Within ωB97M-V/SMD//B3LYP-D4, the aqueous cleavage of the Si-N bond of Si(NH2)3-NH2 (a cluster model of silicon nitride) by water (helped by H2PO4⁻) (3 further explicit waters, etchant at 1 mol/L, associative path) (remark: this method missed its lab check; ωB97M-V's Si-N barriers are far below those from measured etch rates) is found to have an activation free energy at 25 °C (largest rise from the reactants or any earlier minimum, on or off the pathway) of 69.7 kJ mol⁻¹ and a base-10 logarithm of the per-bond Eyring rate in s⁻¹ at 25 °C and an etchant concentration of 1 mol L⁻¹ of 0.6.
the aqueous cleavage of the B-N bond of B(NH2)(OH)-NHB(NH2)2 (a cluster model of boron nitride) by acid hydrolysis with H3O⁺ (3 additional explicit water molecules, 1 M etchant, associative pathway, not the lowest path found) was studied in ωB97M-V/C-PCM//B3LYP-D4 (remark: this method missed its lab check), where its overall free-energy barrier ΔG‡ (25 °C, largest climb from the reactants or any earlier minimum) equals 60.7 kJ mol⁻¹.
Within PBE0-D3(BJ)/SMD//B3LYP-D4, the attack of OH⁻ in water that breaks the Si-Si bond of Si(OSiH$_{3}$)$_{3}$-SiH$_{3}$ (a model cluster for native-oxide-covered silicon) (explicit solvation by 3 further H2O, 1 mol dm⁻³ etchant, by an associative mechanism) (remark: this method missed its lab check) is found to have an overall free-energy barrier ΔG‡ (25 °C, largest climb from the reactants or any earlier minimum) of 47.1 kJ mol⁻¹ and a base-10 logarithm of the per-bond Eyring rate in s⁻¹ at 25 °C and an etchant concentration of 1 mol L⁻¹ of 4.5.
the aqueous cleavage of the Al-O bond of Al(OH)F(H2O)-OAl(OH)2(H2O) (a cluster model of Al2O3) by H3PO4 (3 further explicit waters, etchant at 1 mol/L, a path on which the metal first binds the new group) was studied in PBE0-D3(BJ)/SMD//B3LYP-D4 (remark: this method missed its lab check; the metal has fewer neighbors than in many solids, so may react far more easily than its film; the metal may hold too few waters; ωB97M-V's barriers on metals are below measured ones; forms with a further bridge, which can be much lower, were left out), where its overall free-energy barrier ΔG‡ (25 °C, largest climb from the reactants or any earlier minimum) equals 43.8 kJ mol⁻¹ and its base-10 logarithm of the per-bond Eyring rate in s⁻¹ at 25 °C and an etchant concentration of 1 mol L⁻¹ equals 5.1.